| Formula | Symmetry | Case | Functional | Calculated band-gap energy [eV] |
|---|---|---|---|---|
| Al₃InN₄ | No. 8 | -1% strain applied along the [001] axis | HSE06@PBE | 3.53 |